Calculated properties

Compound & System & Method & Remark & Result \\
\hline
OH-terminated amorphous SiO$_2$ (4.1 OH nm⁻²) & reaction O-H* + Mn(EtCp)2 → O-Mn(EtCp)* + EtCpH (Mn(EtCp)2 = bis(ethylcyclopentadienyl)manganese), A = 1.45 nm² per cell & r²SCAN+rVV10 & this method missed its lab check on barriers; one patch of a glass that a learned potential made; the gas's spin state is unsure; the slab has a lower form & ΔE$_{TS}$ (vs. separated reactants) -0.83 eV \\
Ru (10$\bar{1}$0), bare & reaction Ru(EtCp)2 → C14H17Ru* + H* (by C-H scission; Ru(EtCp)2 = bis(ethylcyclopentadienyl)ruthenium), A = 0.92 nm² per cell & optB88-vdW//r²SCAN+rVV10 & r2SCAN+rVV10 missed its lab check on barriers; crowded by its periodic images; its electronic state is in doubt; r2SCAN+rVV10's magnetism here may be an artefact; the adsorbed molecule has a nearly broken bond & transition-state energy relative to the adsorbed state 0.28 eV \\
a-HfO$_2$:OH (6.7 per nm²) with Mo(cht)(CO)$_2$* from the Mo(cht)(CO)$_3$ → Mo(cht)(CO)$_2$* + CO step & reaction Mo(cht)(CO)2* + H2 → MoH(CO)2(cht·H)*, A = 1.19 nm² per cell & optB88-vdW//r²SCAN+rVV10 & not checked against measurements; one patch of a glass that a learned potential made; the precursor's own reaction is doubtful; the reference surface relaxed to a lower form; the surface rearranged as it relaxed & reaction energy with the products still adsorbed and the surface annealed, referenced to the separated reactants 0.25 eV \\
bare TiN(100) slab & full inhibitor layer of pinacolborane (bound by HBpin → HBpin*), lateral cell area 1.78 nm², 2.2 molecules per square nanometre & r²SCAN+rVV10 & its electronic state is in doubt & mean B-N bond length to the surface 1.54 Å; mean O-Ti bond length to the surface 2.19 Å; mean Q$_{Bader}$ of a molecule's largest adsorbed fragment -0.04 e; Δμ per cell vs. the uninhibited surface (positive for positive end outward) 0.44 e Å \\
W (110), bare & HfCl4 adsorbed on a full inhibitor layer of butanal (bound by butanal → C4H7O* + ½ H2; 4.0 per nm²), A = 1.48 nm² per cell & optB88-vdW//r²SCAN+rVV10 & not checked against measurements & energy of molecular adsorption, with negative values meaning bound -0.55 eV \\
Cu (100), bare & reaction C4H9S* → C4H9* + S* at a full inhibitor layer of butanethiol (bound by BuSH → C4H9S* + ½ H2; 5.9 per nm²), A = 1.01 nm² per cell & r²SCAN+rVV10 & - & q$_{Bader}$ of the reacting Cu atom at the transition state 0.14 e; q$_{Bader}$ of the reacting C atom at the transition state -0.07 e; q$_{Bader}$ of the reacting S atom at the transition state -0.67 e \\
OH-terminated amorphous Al$_2$O$_3$ (7.2 OH nm⁻²) & reaction [C5H7O2]* + WCl5 → Cl* + [C5H7O2]WCl4* at a full inhibitor layer of acetylacetone (enol) (bound by Hacac + OH* → C5H7O2* + H2O; 3.6 per nm²), less one molecule per cell,, 1.11 nm² surface unit cell, gas-phase pressure of 10 Pa & transition-state theory on rev-vdW-DF2//r²SCAN+rVV10 & not checked against measurements; a surface atom is drawn up, over an unknown barrier; from a constrained structure, not a true saddle; includes a rearrangement of the surface; one patch of a glass that a learned potential made; the product can fall back, so it assumes a further step that takes 1 s; the slab has a lower form; with estimated vibrations & log10 of net reaction events per site per second at 250 °C, disregarding competing reactions -2.5; log10 of net reaction events per site per second at 400 °C, disregarding competing reactions -5.1; log10 of net reaction events per site per second at 550 °C, disregarding competing reactions -6.7 \\